Computed values

Formula	Space group	Case	Theory	Result
SeSn	Fm-3m, No. 225	using the GeSe cell parameters	CHGNet 0.3.0 (machine-learned potential)	second-order elastic constant C11 263.5 GPa; second-order elastic constant C12 129.4 GPa; second-order elastic constant C44 -7.84 GPa
Si2CGe	Pmn21	+0.75% biaxial strain in the (001) plane	PBEsol	electronic density of states near the Fermi level (within about 0.2 eV) 0.175 states/eV per atom; strain energy 1.387 meV atom⁻¹; ⟨σ_∥⟩ (tension positive) 2.281 GPa